Simulation summary

Sn3Ge5Si4 (space group Cm, monoclinic), Al on the Ge site (AlGe) (site 5 of 5), 1 in 15
functional: r2SCAN+SOC
remark: doubtful
substitution energy: 0.1 eV